Simulation summary

monoclinic HfO2 with a fluorinated (001) face carrying bridging fluorine at an areal density of 7.6 nm⁻², Hf atom (bonded to 4 N, and to O and F of the surface) of intact adsorbed Hf(NMe2)4, coverage 0.95 per nm² / r2SCAN ΔSCF on r2SCAN+rVV10 geometries (remark: its lab check passed, but had no case like this; one of several forms of this termination; the surface is metastable, as it has a lower form; less sure for a transition metal in a compound) / core-level Hf 4f7/2 binding-energy shift (relative to the substrate's own line): -0.98 eV / initial-state part of the Hf 4f7/2 shift (relative to the substrate's own line): -1.01 eV / final-state (screening) part of the Hf 4f7/2 shift (relative to the substrate's own line): 0.03 eV